1. RuO₄ on the monoclinic HfO₂(1̄11) facet, hydroxylated with 2.3 terminal and 2.3 bridging OH per nm² and carrying 2.3 H₂O per nm², coverage 0.76 per nm², intact: r2SCAN+rVV10 (remark: a bond of the surface opens) shortest bond from adsorbate Ru to surface O 2.19 Å, shortest bond from adsorbate O to surface Hf 2.19 Å, shortest hydrogen bond (O-H···O, from the surface's H to the acceptor) 1.84 Å, largest change in Ru-O bond length on adsorption 0.124 Å